First-principles data

r2SCAN meta-GGA run on RbHg2GaTe4 [I222], on the lattice of RbHg2InTe4 finished: K_0 = 11 GPa
r2SCAN+rVV10 run on C10H8I2F2N2Pt [P-1, No. 2], at 0.5 GPa (remark: doubtful) finished: electron band mass = 2.02 m_e
SG4 run on Al2SnGeO7 [Cm, No. 8] finished: electron band mass = 0.34 m_e
r2SCAN+rVV10 run on PbCO3 [Pmmn, No. 59] finished: lattice parameter a = 5.074 Å, b-axis length = 5.236 Å, c lattice constant = 4.533 Å, calculated density = 7.368 g/cm3, ⟨d_NN⟩ = 1.560 Å, shortest C–neighbor distance in the first coordination shell = 1.289 Å; vs experiment: PbCO3 (cerussite, Pnma): density = 6.58 g/cm³
rSCAN run on HfSn4S4Se6 [P3m1] finished: calculated minimum direct band gap = 1.231 eV
PET-MAD-S 1.6 (machine-learned potential) run on CdInAsS [R3m, No. 160] finished: K_0 = 56 GPa
SCAN+rVV10 run on WMo2CrC4 (tungsten molybdenum chromium carbide) [Imm2, No. 44], 67% unlike-species pairs, Imm2 ordering finished: electronic density of states near the Fermi level (within about 0.4 eV) = 0.244 states/eV per atom
DFT (PBEsol) run on ordered CdSnS0.5Te1.5 [Pmmm, No. 47] finished: calculated E_gap = 0.0 eV